First-principles data

Crystal	Space group	System	expt.	Method	Computed smallest direct gap [eV]
titanium(IV) oxide	P3₂21, no. 154	+2.4% biaxial strain in the (11-20) plane	unstrained TiO2 (anatase, I41/amd): smallest direct gap 3.5 eV	HSE06	4.996